{"compound": "hexagonal Mo4InAlC2", "space_group": "P-6m2, hexagonal", "method": "r²SCAN", "ρλ along the worst axis [×10⁻¹⁶ Ω m²]": 77.4}
{"compound": "cubic AlTi4Se4S4", "space_group": "F-43m, cubic", "method": "r²SCAN", "stiffness matrix element C11 [GPa]": 91.6, "stiffness matrix element C12 [GPa]": 43.7, "stiffness matrix element C44 [GPa]": 38.1}
{"compound": "monoclinic Pr2Ni5B4", "space_group": "C2/m, monoclinic", "method": "r²SCAN", "compression modulus [GPa]": 154}
{"compound": "monoclinic La2Mg3Cu2Al", "space_group": "Cm, monoclinic", "method": "r²SCAN", "N_5d(E_F) of La in states/(eV·La atom)": 1.33, "N_4f(E_F) of La in states/(eV·La atom)": 0.11, "N_3d(E_F) of Cu in states/(eV·Cu atom)": 0.067, "N_3p(E_F) of Al in states/(eV·Al atom)": 0.49}
{"compound": "orthorhombic Zr4CuC2", "space_group": "Cmcm, orthorhombic", "method": "r²SCAN", "interband ε_2 at 3 eV": 11, "interband ε_2 at 5 eV": 9.6}
{"compound": "trigonal CuSnAs", "space_group": "P3m1, trigonal", "method": "r²SCAN", "absorption cross section per unit volume of a small sphere in water from 400 to 700 nm [μm²/μm³]": 9.5, "absorption cross section per unit volume of a small sphere in water from 700 to 1350 nm [μm²/μm³]": 3.5}
{"compound": "Ba2SrGa2Al3", "space_group": "P63/mmc", "method": "r²SCAN", "real relative permittivity (n² − k²) at 633 nm": 0.85, "ε″(633 nm)": 21}
{"compound": "orthorhombic cesium 5-azidotetrazolate", "space_group": "P2_12_12_1, orthorhombic", "method": "r²SCAN", "mean Bader effective charge Q_B of Cs [e]": 0.91, "mean Bader effective charge Q_B of C [e]": 1.51, "mean Bader effective charge Q_B of N [e]": -0.35}
{"compound": "L12 YPt3", "method": "r²SCAN", "real relative permittivity (n² − k²) at 633 nm": 21, "ε″(633 nm)": 20}
{"compound": "monoclinic La2NiZn", "space_group": "P2_1/m, monoclinic", "method": "r²SCAN", "bandwidth of hyperbolic dispersion [eV]": 0.00, "interband ε_2 averaged over 800–2500 nm": 45}
{"compound": "tetragonal RbK(N3)2", "space_group": "I422, tetragonal", "method": "r²SCAN", "cell volume per atom [Å^3/atom]": 18}
{"compound": "orthorhombic MgBeO2", "space_group": "Pna2_1, orthorhombic", "method": "r²SCAN", "effective mass of holes in the c direction [m₀]": 0.66, "hole effective mass along b [m₀]": 3.8, "hole effective mass along a [m₀]": 6.1}